Simulation summary

We ran TASK on the (110) surface of SnSiGe2 in Imm2 (7.8 Å film, hydrogen-capped) and found that its calculated smallest direct gap is 2.324 eV. When the (11-20) surface of LiNbO2 in R3m (5.8 Å film) is calculated with HISS+SOC, the calculated smallest direct gap is 0.964 eV. We ran DFT (r2SCAN) on a (11-20) slab of rhombohedral O12 Sc6 Ta1 in #148 (t_film = 9.2 Å) and found that its calculated smallest direct gap is 3.865 eV. We ran HSE06@PBE on a (100) slab of orthorhombic ordered Ga₀.₈Al₀.₂As in #44 (t_film = 4.0 Å) and found that its calculated smallest direct gap is 2.350 eV. In experiments on Ga0.8Al0.2As (alloy, F-43m), the band gap is 1.76 eV (film, low temperature, -400 mV bias, photocurrent onset). When a (100) slab of monoclinic I1 Mg1 Sb1 Se2 in #12 (t_film = 19.8 Å) is calculated with DFT-PBEsol, the calculated smallest direct gap is 0.952 eV. When a (001) film of Pb2O3 (about 9 Å thick, with Si for the outermost Pb) is calculated with HISS, the calculated smallest direct gap is 0.976 eV. When a (11-20) slab of trigonal Br1 Cu1 I1 Na1 in #156 (t_film = 10.8 Å) is calculated with hybrid DFT (HSE06), the calculated smallest direct gap is 3.269 eV. When a 2D form of monoclinic Mo3 S6 Se4 W2 in #8 (2 ML) is calculated with HISS+SOC, the calculated smallest direct gap is 1.825 eV.